Simulation summary

| compound | system | method | remark | log10 of the uptake rate ratio of Ru(0001) to SiO2 at 150 °C | log10 of the uptake rate ratio of Ru(0001) to SiO2 at 250 °C | log10 of the uptake rate ratio of Ru(0001) to SiO2 at 350 °C |
|---|---|---|---|---|---|---|
| bare Ru(0001) surface relative to amorphous SiO2 with 4.1 OH nm⁻² | initial uptake of bis(N,N'-diisopropylacetamidinato)cobalt with no inhibitor, p_precursor = 10 Pa | transition-state theory on r2SCAN+rVV10 (no better than guessing on published processes) | this method missed its lab check on sticking probabilities; first steps on ideal surfaces, not a film's selectivity; one patch of a glass that a learned potential made; the slab has a lower form; this approach missed its lab check on selectivity; uptake on Ru(0001) may be too high; uptake on SiO2 is rough | 2.3 | 3.1 | 4.4 |